Computed values

antifluorite Li2Se(111), 17.4 Å thick; r²SCAN; ionisation energy 4.75 eV
vacancy-ordered double perovskite Rb2SnBr6 [Fm-3m], (111) surface, 12.3 Å film; rSCAN; computed band gap 1.86 eV
GeSi2N4 [P21/m], (010) surface, 7.4 Å film; HSE06@PBE; computed band gap 2.34 eV
PbSe, (110) film, about 15 Å thick, with Sn for the outermost Pb; PBE (remark: doubtful: so small a gap may close between the k-points); computed band gap 0.04 eV
GeAsSe, Ga_Ge defect (site 2 of 2) in a sheet, 1/8 substitution; PBEsol; lattice parameter along the a axis 5.047 Å; length of lattice vector b 10.16 Å; thickness between the outermost atoms 3.540 Å; mean distance between the dopant and its 4 nearest neighbours 2.453 Å; change in the in-plane area per atom 0.128 %
TaNb2CN2 [P3m1], neutral Ta_Nb defect (next to 6 N), 24-atom supercell, referenced to the pure elements; PET-OMAD-S (machine-learned potential); E_f -0.09 eV
SrAl2Si2 (strontium aluminum silicide) [P-3m1], Ga_Al defect, 1/12 substitution; PET-OMat-S (machine-learned potential); substitution energy 0.19 eV
Ti2Mo2CN [I-4m2], B_N defect, 1/5 substitution; PBEsol; mean density of states in a window of roughly ±0.4 eV centred on EF 0.656 states/eV per atom
BN, atomically thin sheet; HSE06; computed band gap 5.61 eV
AgReO4 (silver rhenium oxide) [I4_1/a]; HSEsol; computed band gap 3.89 eV
Sb2SeTe2 [Pm], atomically thin sheet, 1-layer; LDA (remark: doubtful); ionisation energy 5.38 eV
MgRuN2 (magnesium ruthenium nitride) [R3m]; BLYP (remark: doubtful); mean density of states in a window of roughly ±0.2 eV centred on EF 0.525 states/eV per atom
alpha-Ga(001), 11.6 Å thick; PBEsol (remark: doubtful); mean density of states in a window of roughly ±0.2 eV centred on EF 0.256 states/eV per atom
4H-CdI2, atomically thin sheet, 1-layer; r2SCAN+D3(BJ); cleaving energy 0.19 J/m²
alpha-ZrSi [Pnma], (001) surface, 5.3 Å film; PBEsol; E_surf 2.50 J/m²
Ni2InBi [Pmn21], (100) surface, 6.0 Å film; PW91; mean density of states in a window of roughly ±0.2 eV centred on EF 0.696 states/eV per atom
Ga4AlAs3PSb [Cm]; PBEsol; mean atomic volume 23.3 Å3/atom
chalcopyrite CdGeP2, Mg_Cd defect, 1/8 substitution; PET-OMAD-S (machine-learned potential); substitution energy -0.80 eV
Sn2ZrTiO6 (tin zirconium titanium oxide) [R3m], Hf_Zr defect, 1/4 substitution; PBE; lattice parameter along the a axis 5.770 Å; lattice parameter c 14.44 Å; mean distance between the dopant and its 3 nearest neighbours 2.002 Å; change in average atomic volume -0.421 %
In2Al2S3Se [Pm]; GW (G₀W₀@PBE); computed band gap 2.06 eV
Cs2SiSe3 [C2/m], Al_Si defect, 16.7% Al-doped; PBEsol (remark: doubtful: the moment doesn't fit the electron count, so bands are partly filled on this k-mesh); total spin magnetic moment of the cell 0.750 μ_B; maximum local spin moment 0.081 μ_B
willemite-II Si3N4, neutral Si_N defect, 28-atom supercell; PBE; total spin magnetic moment of the cell 1 μ_B; maximum local spin moment 0.178 μ_B
ZrTiSi2 [Pmc21], (010) surface, 5.2 Å film; PBE; mean nearest-neighbour distance 2.527 Å; separation of the film's two opposite outermost atomic planes 4.239 Å; shortest nearest-neighbor distance 2.406 Å
TaNb5O15 (tantalum niobium oxide) [P1]; r²SCAN; average distance between Nb and its 5 nearest neighbours 1.973 Å